Calculated properties

We ran PBEsol+U on a sheet of FeMnBr₄ and found that its electron affinity (EA) is 4.01 eV. When a sheet of HfZrSe6 (+1% biaxial strain in its plane) is calculated with DFT-PBE (remark: doubtful), the electron affinity (EA) is 4.86 eV. We ran PBEsol+SOC on a sheet of Mo₂W₂S₅Se₃ (remark: doubtful) and found that its electron affinity (EA) is 3.93 eV. We ran DFT-PBE on a sheet of Bi₂PbTe₄ and found that its electron affinity (EA) is 4.30 eV. We ran PBEsol+U on a sheet of ordered W₀.₅Mo₀.₅O₃ (+1.5% uniaxial strain along the shortest lattice vector, other dimensions fixed) (remark: doubtful) and found that its electron affinity (EA) is 6.79 eV. We ran DFT-PBE on a sheet of Zr₂Hf₂S₃Se₅ and found that its electron affinity (EA) is 5.13 eV. We ran PBEsol+D3(BJ) on a sheet of ordered In₀.₅Ga₀.₅Te (remark: doubtful) and found that its electron affinity (EA) is 3.64 eV. We ran DFT-PBE on a sheet of WSeTe (remark: doubtful) and found that its electron affinity (EA) is 3.19 eV. When a sheet of Mo₃S₅Te (ε_biax = +2% in plane) is calculated with DFT-PBE (remark: doubtful), the electron affinity (EA) is 4.03 eV. We ran DFT-PBEsol on a sheet of CdCl₂ (ε_biax = -0.8% in plane) and found that its electron affinity (EA) is 3.90 eV. When a sheet of ordered AlSe₀.₅S₀.₅ is calculated with DFT (LDA), the electron affinity (EA) is 4.24 eV. We ran DFT-PBEsol on a sheet of GaTlTe₂ (uniaxially strained in-plane by +1.5%, normal to a shortest lattice vector, remaining dimensions unchanged) (remark: doubtful) and found that its electron affinity (EA) is 4.19 eV. We ran DFT-r2SCAN on a sheet of Sb₂Se₂Te (remark: doubtful) and found that its electron affinity (EA) is 4.24 eV. When a sheet of SnGeSeTe (+1.6% uniaxial strain in its plane, at right angles to a shortest lattice vector, other dimensions held) is calculated with rSCAN (remark: doubtful), the electron affinity (EA) is 3.23 eV. When a sheet of SnGeSb₄Te₈ (ε_biax = +2% in plane) is calculated with DFT (LDA), the electron affinity (EA) is 4.68 eV. When a sheet of Bi2InSbTe6 (+1.5% biaxial strain in its plane) is calculated with DFT-r2SCAN (remark: doubtful), the electron affinity (EA) is 4.95 eV. We ran PW91 on a sheet of TlI and found that its electron affinity (EA) is 2.66 eV. We ran DFT-HSE06 on a sheet of SnZr₃S₈ and found that its electron affinity (EA) is 6.30 eV. When a sheet of PtPdSe₂S₂ (uniaxial Δa/a_0 = +2.25%, with a the shortest lattice vector) is calculated with HSE06@PBE, the electron affinity (EA) is 4.03 eV. We ran DFT-PBE on a sheet of WMoSe4 (+0.75% uniaxial strain along a shortest lattice vector) (remark: doubtful: the k-points may have missed a band edge, or a crossing of bands) and found that its electron affinity (EA) is 3.78 eV. When a sheet of H₄MgCdO₄ (ε_biax = +2% in plane) is calculated with HSE06@PBE, the electron affinity (EA) is 1.42 eV. When a sheet of InI (ε_biax = +0.8% in plane) is calculated with DFT-PBE, the electron affinity (EA) is 2.68 eV. We ran PBE+D3(BJ) on a sheet of AsI₃ and found that its electron affinity (EA) is 3.93 eV. When a sheet of Hf₃S₄Se₂ (ε_biax = +0.75% in plane) is calculated with DFT-r2SCAN (remark: doubtful), the electron affinity (EA) is 4.90 eV. We ran MS2 on a sheet of MoTe₂ and found that its electron affinity (EA) is 3.76 eV. We ran DFT-PBEsol on a sheet of Ge₂Sc₂S₅ and found that its electron affinity (EA) is 5.10 eV. We ran r²SCAN+rVV10 on a sheet of ZrTiSnSe6 and found that its electron affinity (EA) is 5.49 eV. When a sheet of WMoNb₂S₈ (ε_biax = -0.5% in plane) is calculated with DFT (LDA), the electron affinity (EA) is 6.11 eV. We ran DFT-PBE on a sheet of GaGeTe and found that its electron affinity (EA) is 4.29 eV. We ran DFT (LDA) on a sheet of MoTeSe and found that its electron affinity (EA) is 4.09 eV. When a sheet of ordered In₀.₅Ga₀.₅Se (in-plane uniaxial ε = -0.8%, ⊥ shortest lattice translation) is calculated with DFT (LDA) (remark: doubtful), the electron affinity (EA) is 4.76 eV. When a sheet of InTe is calculated with r²SCAN+rVV10, the electron affinity (EA) is 3.65 eV.